DFT results

At the optB88-vdW//rev-vdW-DF2 level, CO-precovered Rh(211) (5.6 CO per nm²) with adsorbed CO2 (periodic surface cell of 1.07 square nanometres) (remark: the same calculation in rev-vdW-DF2 missed its lab check on clean surfaces; it binds differently on the clean surface) shows a change in adsorption energy relative to the clean surface (positive = weaker binding) of 0.21 eV.
At the rev-vdW-DF2 level, CH3N(CH3)CH2CH2NCH3 adsorbed on Al-terminated NiAl(100) shows a smallest bond length between N of the adsorbate and Al of the surface of 2.07 Å, a longest intra-adsorbate C-N bond length of 1.50 Å and a length of the C–C bond in the adsorbed state of 1.53 Å.
At the r2SCAN + Landauer transport level, the (43-74) boundary between twin-related grains of WC-type TaN (remark: this method missed its lab check on pure metals' clean boundaries; a lower structure may exist; sensitive to the cell, as the crystal has few channels) shows a RA_↑ of 103 fΩ m² and a spin-down specific resistance of 196 fΩ m².
At the ωB97M-V/SMD//B3LYP-D4 level, the wet-etch step in which aqueous HF2⁻ and NH4⁺ together break the Si-N bond of the SiCN model Si(CH3)3-NHSiH3 (explicit solvation by 3 extra waters, 1 molar etchant in preassociated form, direct channel, not via an adduct) (remark: this method missed its lab check) shows a ΔE_elec of the reactant complex vs. separated reactants of -37.3 kJ mol⁻¹, an electronic energy of the transition state relative to the separated reactants (Si-F forms and Si-N breaks) of 1.0 kJ/mol and an electronic energy ΔE of the product complex referenced to the free reactants of -66.6 kJ mol⁻¹.
According to r2SCAN, an O atom (bonded to 4 Zn; 2.95 Å from the defect) at interstitial H (charge +1; as a hydroxyl; nearest metals Zn at 2.3 Å, Zn at 2.5 Å, Zn at 2.5 Å, Zn at 2.6 Å and Zn at 2.7 Å) in gallium zinc oxide (amorphous, 1 Ga per 5 Zn) (remark: not checked against measurements; a learned potential made the glass; without the cell's charged background, about 0.2 eV higher per unit of positive charge; with the core hole its sign may differ) has an O 1s binding energy shift in the initial-state approximation, relative to the O mean in the pristine film of 0.77 eV and an initial-state contribution to the O 1s binding energy shift, referenced to the same atom with no defect present of 0.20 eV.
According to r2SCAN+rVV10, the reaction GeH3SiH3(g) → GeH3* + SiH3* (dissociative adsorption) at the two atoms of one dimer (bare Si and bare Si) on otherwise hydrogen-terminated Si(001)-2×1 surface (computational cell spanning 2.36 nm^2) has an equilibrium length of the product's newly created Ge-Si bond of 2.37 Å and a length of the new Si-Si bond in the product of 2.33 Å.
According to r2SCAN, Ta interstitial migration in VN (space group P-6m2, no. 187) has a Bader charge on Ta at the saddle point of 1.59 e, a transition-state tantalum magnetic moment of 0 μB, a relaxation volume at the saddle point of 26.0 Å3, a nearest tantalum-nitrogen distance at the transition state of 1.91 Å and a nearest tantalum-vanadium distance at the transition state of 2.20 Å.
At the LAK on r2SCAN geometries level, CdTe (F-43m) with Cu replacing 6.25% of the Cd atoms (9.0×10²⁰ cm⁻³) (periodic doping, neutral charge state, lattice vectors held at pristine r2SCAN+rVV10 values, SOC off) (remark: not checked against measurements) shows a Fermi level depth below the valence band maximum (undoped host, rigid-band approximation, same hole concentration) of 0.197 eV and a DOS at the Fermi level in the rigid-band approximation (undoped host, same hole density) of 7.2e+21 per eV per cm³.